First-principles data

With r2SCAN with HSE06 band edges, we obtain for F_O in Cd4OS3 (space group Pmn21) (in the growth that favours it most) a formation energy with Fermi level in mid gap of -0.37 eV.
Calculations on Al_Ti in orthorhombic Y2TiO5 (space group Pnma) (in the growth that favours it most) with r2SCAN with HSE06 band edges yield a formation energy with Fermi level in mid gap of 0.20 eV.
With r2SCAN with HSE06 band edges, we obtain for Zn_i in Zn2SiO4-II (in the growth that favours it most) (remark: further charges may be stable) a formation energy with Fermi level in mid gap of 1.17 eV.
Calculations on Nb_V in vanadium oxide V2O5 (space group C2/m) (in equilibrium with the phases into which the crystal would decompose) with r2SCAN+rVV10 with HSE06 band edges yield a formation energy with Fermi level in mid gap of 0.72 eV.
With r2SCAN with HSE06 band edges, we obtain for N_O in rhombohedral LaAlO3 (space group R-3c) (in the growth that favours it most) (remark: further charges may be stable) a formation energy with Fermi level in mid gap of 1.59 eV.
With r2SCAN with HSE06 band edges, we obtain for Cl on F's site in orthorhombic BaF2 (space group Pnma) (site 4c at 0.47 0.25 0.83, in the growth that favours it most) a formation energy with Fermi level in mid gap of 0.72 eV.
Calculations on Si_V in zircon-type YVO4 (in the growth that favours it most) with r2SCAN with HSE06 band edges (remark: further charges may be stable) yield a formation energy with Fermi level in mid gap of 0.75 eV.
With r2SCAN with HSE06 band edges, we obtain for Vac_O in indium vanadium oxide InVO4 (space group Cmcm) (site 8f at 0 0.25 0.05, in the growth that favours it most) a formation energy with Fermi level in mid gap of 1.51 eV.
Calculations on In_i in indium gallium phosphide In7GaP8 (space group F-43m) (in the growth that favours it most) with r2SCAN+rVV10 with HSE06 band edges (remark: further charges may be stable) yield a formation energy with Fermi level in mid gap of 2.12 eV.
With r2SCAN with HSE06 band edges, we obtain for Ca on Ga's site in zinc-blende GaAs (space group F-43m) (in the growth that favours it most) a formation energy with Fermi level in mid gap of 2.07 eV.
With r2SCAN with HSE06 band edges, we obtain for B_i in B2CS (space group I-42d) (in the growth that favours it most) (remark: further charges may be stable) a formation energy with Fermi level in mid gap of 5.24 eV.
Calculations on Nb_Hf in BaHfSi3O9 (space group P-6c2) (in the growth that favours it most) with r2SCAN with HSE06 band edges yield a formation energy with Fermi level in mid gap of -0.69 eV.
Calculations on Si_Al in ScAlTeO6 (space group P-31c) (in the growth that favours it most) with r2SCAN with HSE06 band edges (remark: further charges may be stable) yield a formation energy with Fermi level in mid gap of 0.55 eV.
Calculations on F_O in Ba3Sb2O (space group Pbam) (in the growth that favours it most) with r2SCAN+rVV10 with HSE06 band edges (remark: further charges may be stable) yield a formation energy with Fermi level in mid gap of 0.01 eV.
With r2SCAN with HSE06 band edges, we obtain for Cd_i in cadmium zinc oxide CdZn3O4 (space group Pmn21) (in the growth that favours it most) (remark: further charges may be stable) a formation energy with Fermi level in mid gap of 0.66 eV.
With r2SCAN with HSE06 band edges, we obtain for Mn_Zn in stannite CuZn2InS4 (in the growth that favours it most) a formation energy with Fermi level in mid gap of 0.06 eV.
Calculations on Cl on O's site in In4Sn3O12 (space group P1) (site 1a at 0.48 0.63 0.17, in the growth that favours it most) with r2SCAN with HSE06 band edges (remark: further charges may be stable) yield a formation energy with Fermi level in mid gap of 0.28 eV.
With r2SCAN with HSE06 band edges, we obtain for W_Ta in monoclinic RbTaO3 (space group C2/m) (site 4i at 0.26 0 0.7, in the growth that favours it most) a formation energy with Fermi level in mid gap of -0.45 eV.
Calculations on Pr_Ba in Ba2(BO3)Br (space group P-3m1) (site 2d at 1/3 2/3 0.07, in the growth that favours it most) with r2SCAN with HSE06 band edges (remark: further charges may be stable) yield a formation energy with Fermi level in mid gap of -0.29 eV.
With r2SCAN with HSE06 band edges, we obtain for Cd_Zn in magnesium cadmium zinc oxide Mg6CdZnO8 (space group P4/mmm) (in the growth that favours it most) a formation energy with Fermi level in mid gap of 0.90 eV.
Calculations on K_Ba in barium strontium tungsten oxide Ba2SrWO6 (space group R-3) (in the growth that favours it most) with r2SCAN with HSE06 band edges yield a formation energy with Fermi level in mid gap of 0.01 eV.
Calculations on V_O in N-Nb2O5 (site 4i at 0.3 0 0.78, in the growth that favours it most) with r2SCAN with HSE06 band edges (remark: further charges may be stable; By its imaginary polar vibration the perfect crystal would distort at 0 K, and these numbers are for the undistorted form) yield a formation energy with Fermi level in mid gap of -0.48 eV.
Calculations on Ba_i in barium gallium oxide Ba2Ga6O11 (space group Pnnm) (in the growth that favours it most) with r2SCAN with HSE06 band edges (remark: further charges may be stable) yield a formation energy with Fermi level in mid gap of 1.22 eV.
With r2SCAN with HSE06 band edges, we obtain for Zn_i in magnesium zinc oxide MgZn3O4 (space group Cm) (in the growth that favours it most) (remark: further charges may be stable) a formation energy with Fermi level in mid gap of 1.05 eV.